Calculated properties

Crystal, Space group, Case, Method, Result
Ir1 Ti1, P4/mmm, -, PBEsol+DMFT, largest lasting magnetic moment of any d shell in the paramagnetic regime 0.125 μ_B; largest instantaneous d-shell magnetic moment 1.573 μ_B; mass enhancement m*/m 1.124
Ag1 B2 F8 Ni1, P-3m1, -, PBEsol+DMFT, largest lasting magnetic moment of any d shell in the paramagnetic regime 0.994 μ_B; largest instantaneous d-shell magnetic moment 1.004 μ_B
Co1 Pd2 Pt1 Te6, R-3, -, PBEsol+DMFT, largest lasting magnetic moment of any d shell in the paramagnetic regime 0.196 μ_B; largest instantaneous d-shell magnetic moment 1.370 μ_B; mass enhancement m*/m 1.121
Ti3VS3Se5, P3m1, -1.5% uniaxial strain along [1-100], PBEsol+DMFT, largest lasting magnetic moment of any d shell in the paramagnetic regime 0.628 μ_B; largest instantaneous d-shell magnetic moment 1.858 μ_B; mass enhancement m*/m 1.523
ferroelectric LiNbO3, R3c, +4.5% shear strain between [0001] and [11-20], PBEsol+DMFT, largest lasting magnetic moment of any d shell in the paramagnetic regime 0.000 μ_B; largest instantaneous d-shell magnetic moment 1.362 μ_B
Cr3 Cu2 Nb1 S8, R-3m, -, PBEsol+DMFT, largest lasting magnetic moment of any d shell in the paramagnetic regime 3.063 μ_B; largest instantaneous d-shell magnetic moment 3.303 μ_B
CoTe, P4/nmm, -, PBEsol+DMFT, largest lasting magnetic moment of any d shell in the paramagnetic regime 0.350 μ_B; largest instantaneous d-shell magnetic moment 1.496 μ_B; mass enhancement m*/m 1.525
Ag2 Co1 Sc3, P4/mmm, keeping the Sc3CoCu2 lattice, PBEsol+DMFT, largest lasting magnetic moment of any d shell in the paramagnetic regime 0.265 μ_B; largest instantaneous d-shell magnetic moment 1.418 μ_B; mass enhancement m*/m 1.117
Cr1 Na3 O8, I-42m, -, PBEsol+DMFT, largest lasting magnetic moment of any d shell in the paramagnetic regime 1.112 μ_B; largest instantaneous d-shell magnetic moment 1.834 μ_B
TiZrTaSe6, P3m1, -1.5% biaxial strain in the (0001) plane, PBEsol+DMFT, largest lasting magnetic moment of any d shell in the paramagnetic regime 0.073 μ_B; largest instantaneous d-shell magnetic moment 1.470 μ_B; mass enhancement m*/m 1.031
TaWCoAl6, P2, -, PBEsol+DMFT, largest lasting magnetic moment of any d shell in the paramagnetic regime 0.117 μ_B; largest instantaneous d-shell magnetic moment 1.386 μ_B; mass enhancement m*/m 1.073
As1 Fe1 Mn2, F-43m, +0.5% axial strain in the [111] direction, PBEsol+DMFT, largest lasting magnetic moment of any d shell in the paramagnetic regime 2.793 μ_B; largest instantaneous d-shell magnetic moment 3.091 μ_B